Computed values

AlPt5P in P4/mmm, tetragonal by HSEsol -> lowest optical phonon at the zone centre (negative if imaginary) 69.65 cm⁻¹
Na2N2Cl in C2/m, monoclinic by DFT-LDA -> computed band gap 0.00 eV